When InGaSeTe (P-6m2) is calculated with B3LYP, the calculated band gap Eg is 0.88 eV.

When LaLuAl2O6 (P4/mmm) (at 12 GPa) is calculated with r2SCAN, the calculated band gap Eg is 3.79 eV.

When silver dicyanamide (Pnma) is calculated with LC-ωPBE, the calculated band gap Eg is 10.12 eV.

When ReWS2Se2 (Pm) is calculated with rev-vdW-DF2, the calculated band gap Eg is 0.00 eV.

We ran SCAN0 on Mg2AgAlS4 (Aem2) and found that its calculated band gap Eg is 3.75 eV.

We ran optPBE-vdW on Sn3S2Te (P-3m1) and found that its calculated band gap Eg is 0.00 eV.

When Ga2AlBP3Sb (P3m1) (+0.75% biaxial strain in the (0001) plane) is calculated with HSE06, the calculated band gap Eg is 0.00 eV.

We ran MN15 on InAl4BAs6 (Cm) and found that its calculated band gap Eg is 2.41 eV.

When Mg4RhPd2Ag (R-3m) (+3% biaxial strain in the (0001) plane) is calculated with r2SCAN, the calculated band gap Eg is 0.00 eV.

When TiPdPb (F-43m) is calculated with HSE06, the calculated band gap Eg is 0.60 eV.

When Ca3Y2MoO9 (P-3m1) is calculated with GW (G₀W₀@r²SCAN), the calculated band gap Eg is 3.65 eV.

When CaMg3Ge8O20 (Pm) is calculated with HSE06, the calculated band gap Eg is 4.75 eV.

We ran PBEsol on Nb4Mo3Ni2 (P-3m1) (-2.25% uniaxial strain along [1-100], other dimensions held) and found that its calculated band gap Eg is 0.00 eV.

When Ti2Nb3Ru5 (P4/mmm) (at 10 GPa) is calculated with AM05, the calculated band gap Eg is 0.00 eV.

We ran HSE06 on Hf3B2N (P-3m1) (on the lattice of Hf3C2N) and found that its calculated band gap Eg is 0.00 eV.

We ran HSEsol on VRu2Zn (Fm-3m) and found that its calculated band gap Eg is 0.00 eV.